Crystal & Symmetry & Case & Theory & Remark & Result \\
\hline
NbZr$_2$Hf$_2$N$_5$ & #44 & - & HSE06 & - & N(E) within ~0.2 eV of E$_F$ 0.306 states/eV per atom \\
Cu$_5$Pt$_4$ & #139 & - & GAM & - & N(E) within ~0.2 eV of E$_F$ 0.678 states/eV per atom \\
Pt$_2$Co & #189 & (10$\bar{1}$0) slab, slab thickness = 18.9 Å & PBEsol & - & N(E) within ~0.2 eV of E$_F$ 1.102 states/eV per atom; spin polarization ratio near the Fermi energy -60.50 %; highest spin moment of any atom 2.075 Bohr magnetons \\
ScNi & - & (110) film, about 9 Å thick, with Cu for the outermost Ni & vdW-DF-C09 & - & N(E) within ~0.2 eV of E$_F$ 0.929 states/eV per atom \\
MoNbN$_2$ & #194 & (11$\bar{2}$0) slab, slab thickness = 7.2 Å & r2SCAN & - & N(E) within ~0.2 eV of E$_F$ 0.609 states/eV per atom \\
Y$_4$SiAs$_2$Se & #119 & (100) slab, slab thickness = 5.7 Å & r2SCAN & - & N(E) within ~0.2 eV of E$_F$ 0.070 states/eV per atom \\
Ga$_2$Ir$_3$Fe & #123 & (101) slab, slab thickness = 8.5 Å & r2SCAN & - & N(E) within ~0.2 eV of E$_F$ 0.487 states/eV per atom; spin polarization ratio near the Fermi energy -17.58 %; highest spin moment of any atom 3.360 Bohr magnetons \\
Mn4GaAl5 & C2/m & (100) surface, 11.8 Å film & r2SCAN & - & N(E) within ~0.2 eV of E$_F$ 0.522 states/eV per atom; spin polarization ratio near the Fermi energy -30.21 %; highest spin moment of any atom 4.058 Bohr magnetons \\
PtB & #164 & (11$\bar{2}$0) slab, slab thickness = 6.1 Å & r2SCAN & - & N(E) within ~0.2 eV of E$_F$ 0.250 states/eV per atom \\
AlW & - & film with its surfaces parallel to the (001) planes, ~12 Å slab cut parallel to the {100} planes of the cubic parent structure & HSE06 & - & N(E) within ~0.2 eV of E$_F$ 0.073 states/eV per atom \\
AlTi$_4$SiC$_2$ & #187 & (11$\bar{2}$0) slab, slab thickness = 4.5 Å & PBEsol & - & N(E) within ~0.2 eV of E$_F$ 0.711 states/eV per atom \\
Ca$_4$Sr$_8$Ba & - & film with its surfaces parallel to the (100) planes, approximately 7 Å thick, indexed in the ordered unit cell, with Na on the outermost Ca sites & HSE06 & doubtful & N(E) within ~0.2 eV of E$_F$ 0.864 states/eV per atom \\